First-principles data

Q: What does r2SCAN+rVV10 give for VSeSN3Cl2 (P-1)?
A: The me* is 3.25 m0.

Q: What does rVV10 give for C8H4Cr2S8P2 (Cmce, #64) (remark: doubtful)?
A: The mh* (harmonic average over directions) is 1.527 m0.

Q: What does optB86b-vdW give for GeTeF6 (R-3, #148) (under 15 GPa) (remark: doubtful)?
A: The me* is 0.78 m0.

Q: What does r²SCAN give for Zr2HfRh3 (Immm)?
A: The V/N is 18 Å³ per atom.